Calculations on oxygen vacancy (V_O) close to the interface between amorphous ZrO₂ and amorphous SiO₂ (site in the amorphous ZrO₂ film, 4.0 Å off interface 2, CN = 3 (Zr)) with HISS (remark: one site in one model; the same calculation in HSE06 missed its lab check) yield an effective Hubbard correlation energy U of the defect at charge 0 of 1.33 eV.
Calculations on the reaction acac* → CH3C(O)CHC(CH2)O* + H* on Al-terminated NiAl(100) (acac: acetylacetonate) with rev-vdW-DF2 (remark: not checked against measurements) yield a ΔE of reaction with adsorbates at infinite separation of -0.83 eV.
Calculations on NaCl-type GaN with 8.33% Li and 8.33% P substitution on the cation sublattice (stress-free, Ga₄₀Li₄P₄N₄₈ SQS supercell, one configuration) with HSE06 on r2SCAN+rVV10 geometries (remark: the same calculation in r2SCAN+rVV10 missed its lab check) yield a relative energy (wurtzite phase = 0) of 702.4 meV per formula unit.
Calculations on La dopant on the Hf site at the 180° (010) domain wall in orthorhombic Pca2_1 Hf₀.₅Zr₀.₅O₂ (tetragonal pattern retained, polar layers in registry, alternating cation planes along c, -1% biaxial strain perpendicular to the polar axis, charge state -1, defect at fractional (0, 0, 0) of the non-polar parent, 53 Å² of wall area per defect, wall motion with oxygen remaining inside its cation tetrahedron) with HSE06 on r2SCAN+rVV10 geometries (remark: not checked against measurements; the wall slides freely from some places; uncorrected for its images' field, which can attract the wall) yield an overall migration barrier of the domain wall past the defect in the easier direction of 0.408 eV and a ΔE_barrier for the DW to pass the defect, overall, harder direction of 0.566 eV.
With r2SCAN+rVV10//rev-vdW-DF2, we obtain for the reaction CH2C(C)C(C)CH2* → CH2C(C)CC* + CH2* on Al/Ru-terminated RuAl(110) (remark: not checked against measurements; the slab's lower magnetic state isn't used) a ΔE of reaction with adsorbates at infinite separation of 0.36 eV.
Calculations on a Ga atom (bonded to 4 O; 3.66 Å from the defect) at an O vacancy holding two H (charge 0; as two H on metals; the missing O was bonded to 3 Ga; nearest metals Ga at 1.7 Å, Ga at 2.1 Å, Ga at 2.9 Å, Ga at 3.2 Å and Ga at 3.5 Å) in amorphous form of Ga₂O₃ with r2SCAN (remark: such values missed their lab check; a learned potential made the glass) yield a ⁷¹Ga NMR quadrupolar coupling parameter C_Q of -24.1 MHz and a quadrupole asymmetry parameter η of 0.34.
Calculations on BI(CH₃)₂ + HI → BI₂CH₃ + CH₄ (gas-phase protonolysis) with r2SCAN-D4//ωB97X-D3(BJ) (remark: the same calculation in ωB97M-V missed its lab check on activation energies) yield a ΔH‡(298 K) relative to separated reactants on the singlet surface of 76.7 kJ mol⁻¹.
With one-shot HSE06 on r2SCAN+rVV10 orbitals and geometries, we obtain for a free-standing (110) film of 6 cation layers cut from tetragonal (P42/nmc) Hf0.5Zr0.5O2 (indexed on a 3.6 × 3.6 × 5.2 Å cell, Hf and Zr in alternate planes, with 2 × (O replaced by NH) on each face per 26 Å² cell) (remark: not checked against measurements; the bare film is only metastable; it may have no barrier to the lower form; only metastable) an energy per O-to-NH exchange on the clean film by reaction with NH₃ and loss of H₂O (products minus reactants) of 0.800 eV.